Co₆RuNi intermetallic in No. 25 by MGGAC => D(E) averaged from about 0.2 eV below to about 0.2 eV above EF 0.824 states/eV per atom, spin polarization near the Fermi level -53.42 %, largest single-site spin moment (m_max) 1.964 μ_B
Ba2RuCdO6 in Fm-3m, on the lattice of Ba2RuZnO6 by BEEF-vdW => D(E) averaged from about 0.2 eV below to about 0.2 eV above EF 0.531 states/eV per atom, spin polarization near the Fermi level 99.61 %, largest single-site spin moment (m_max) 1.280 μ_B
Cr₃Fe intermetallic in No. 194 by optPBE-vdW => D(E) averaged from about 0.2 eV below to about 0.2 eV above EF 1.950 states/eV per atom
hexagonal vanadium disilicide by MVS => D(E) averaged from about 0.2 eV below to about 0.2 eV above EF 0.498 states/eV per atom
palladium lead phosphide (Pd₇PbP₂) in No. 139, (001)-plane biaxial strain: +2.4% by PBEsol (remark: doubtful) => D(E) averaged from about 0.2 eV below to about 0.2 eV above EF 0.496 states/eV per atom
aluminum sulfide (Al₃S₄) in No. 12 by r2SCAN => D(E) averaged from about 0.2 eV below to about 0.2 eV above EF 0.181 states/eV per atom
PdNiSn₂ intermetallic in No. 11, under 6 GPa by r2SCAN => D(E) averaged from about 0.2 eV below to about 0.2 eV above EF 0.280 states/eV per atom
L12 AuCu₃ by HSE06 => D(E) averaged from about 0.2 eV below to about 0.2 eV above EF 0.228 states/eV per atom
Ga₂In₃NSb₄ in No. 44 by PBEsol => D(E) averaged from about 0.2 eV below to about 0.2 eV above EF 0.169 states/eV per atom
WAl₈ intermetallic in No. 139, (001)-plane biaxial strain: +2% by MN12-L => D(E) averaged from about 0.2 eV below to about 0.2 eV above EF 0.448 states/eV per atom
calcium lanthanum selenide (Ca₃LaSe₄) in No. 65, under uniaxial strain of -0.75% in the [010] direction by r2SCAN-L => D(E) averaged from about 0.2 eV below to about 0.2 eV above EF 0.296 states/eV per atom
cesium magnesium copper arsenide (CsMg₂Cu₂As₃) in No. 47 by PBEsol => D(E) averaged from about 0.2 eV below to about 0.2 eV above EF 0.444 states/eV per atom